First-principles data

At the r2SCAN+U level, Ca2HfMoO6 (P21/c) shows an energy above hull of 10 meV/atom, a density of 6.05 g/cm³ and a formation energy with spin-orbit coupling of -3.179 eV/atom. At the DFT (r2SCAN) level, tetragonal Pd12NbZr3 (P4/mmm) shows a magnetisation of 0.059 T and a spin polarisation at Fermi level of 73 %. At the DFT (r2SCAN) level, Pd2HfGa (Pmmn) shows a states at the Fermi level of 0.58 per eV per atom. According to r2SCAN + SOC, Tl2NiPd3Se6 (P-3m1) has a valence spin splitting of 0.00 meV, a valence spin splitting coefficient α of 0.00 eV Å, a conduction spin splitting of 0.00 meV and a conduction spin splitting coefficient α of 0.00 eV Å.